Computed values

Formula	Space group	Method	Mean Ti–neighbor distance (10 nearest neighbors) [angstrom]	Mean Zr–neighbor distance (10 nearest neighbors) [angstrom]
ZrTi₂Pt₂NiGe₃	#8	HSE06	2.780	2.834
zirconium titanium nickel telluride ZrTiNi₄Te₆	#6	r2SCAN+D3(BJ)	2.798	2.872